Computed values

Crystal; Space group; System; Theory; Remark; Result
Ag2ZnSiTe4; I-4; -; r2SCAN and r2SCAN+rVV10; signs depend on the cell's orientation; "electro-optic coefficient r41 -5.58 pm/V; electro-optic coefficient r63 -5.31 pm/V; electro-optic coefficient r51 0.64 pm/V; electro-optic coefficient r13 0.24 pm/V"
K3Co2F7; C2; -; r2SCAN+U; -; "phonon free energy at 50 K 39 meV/atom; phonon free energy at 100 K 37 meV/atom; phonon free energy at 200 K 21 meV/atom; phonon free energy at 298 K -4 meV/atom; phonon free energy at 600 K -124 meV/atom; phonon free energy at 1000 K -341 meV/atom"
InSbS; C2/m; -; r2SCAN+rVV10 and r2SCAN; -; "strongest infrared line wavenumber 234 cm^-1; IIR of the strongest band 331 km/mol; combined IR intensity of all vibrational modes 789 km/mol; max. polar LO freq. 287 cm^-1"
Sr2CuCl6; P21/c; temp. 300 K; r2SCAN+rVV10; -; "phonon frequency below which 50% of the heat is carried for a grain size of 100 nm 36 cm^-1; phonon frequency below which 90% of the heat is carried for a grain size of 100 nm 111 cm^-1"